{"compound": "molybdenum", "space_group": "No. 229", "system": "random distribution of Ge on the Mo sublattice, 12.0 per 100 lattice sites", "method": "DFT-PBEsol", "density [g/cm³]": 10.2, "volume change from the perfect crystal with as many sites (uncertain by 0.5 points or more) [%]": -0.7}